1. low-density non-crystalline InGaZnO4 (mass density 5.24 g/cm³), In atom (bonded to 4 O; to 5 O without the defect; 2.39 Å from the defect) at an O vacancy (charge +2; the missing O was bonded to 3 In and 1 Zn; nearest metals In at 2.4 Å, In at 2.6 Å, Zn at 2.8 Å, In at 3.2 Å and Zn at 3.3 Å): LAK on r2SCAN geometries (remark: such values missed their lab check, which had only other elements; a learned potential made the glass; includes a lasting rearrangement of the glass) ¹¹⁵In NMR quadrupolar coupling parameter C_Q -262 MHz